We ran GFN1-xTB (tight binding) on SnSi7 (I-42m) (pressure: 1 GPa) and found that its mean atomic volume is 22.7 A^3/atom.
When Y2SbTe (R-3m) is calculated with DFT (PBEsol), the electronic density of states near the Fermi level (within about 0.2 eV) is 0.392 states/eV per atom, the ⟨v_F⟩ is 6.818 10⁵ m/s, the VRH shear modulus G is 36.35 GPa, the Hill Young's modulus E_H is 92.10 GPa, the elastic constant C11 is 113.3 GPa and the elastic constant C12 is 34.26 GPa.
When Mg2CdZnO4 (R3m) (+1% [0001] uniaxial strain) is calculated with r2SCAN meta-GGA, the strain energy is 0.837 meV per atom and the uniaxial stress σ (positive in tension) is 2.756 GPa.
When CrB-type NiB (ε = -4.5% along [010], all other strain components zero) is calculated with r2SCAN meta-GGA, the average nearest-neighbor distance is 1.875 Å, the shortest B–neighbor distance in the first coordination shell is 1.759 Å and the maximum distance from B to its first-shell neighbors is 1.759 Å.
We ran r2SCAN+rVV10 on CuAu5 (Cmmm) and found that its heat of formation is -0.01 eV atom⁻¹.
When HfTiMnNi (P4mm) (fixed HfTiMnRh cell) is calculated with r2SCAN meta-GGA (remark: without LO-TO splitting), the highest optical phonon frequency at Γ is 294 cm-1.
When Hf3ZrC2N2 (Cmmm) is calculated with DFT (PBEsol), the electron-phonon interaction constant lambda is 0.418 and the electron mean free path λ (300 K) is 10.12 nm.
When Ag3Cu (P4/mmm) is calculated with r2SCAN meta-GGA, the heat of formation is 0.06 eV atom⁻¹.